{"compound": "Ca2Pd3", "space_group": "Cmce", "method": "PBEsol", "computed bandgap energy [eV]": 0.0}
{"compound": "(101) ordered TiIn0.8Al0.2 surface", "space_group": "P4/mmm", "system": "8.7 Å thick layer", "method": "LDA+SOC", "computed bandgap energy [eV]": 0.0}